Formula  Symmetry  Case  Method  Elastic strain energy [meV atom⁻¹]  Average of the two in-plane principal stresses (tension taken as positive) [GPa]
argutite (GeO₂)  -  +1.6% biaxial (001) strain at constant perpendicular cell length  LDA  6.672  7.371
tetragonal BaTiO₃  P4mm  +1.5% biaxial (100) strain at constant perpendicular cell length  CHGNet 0.3.0+D3(BJ) (machine-learned potential)  5.181  4.050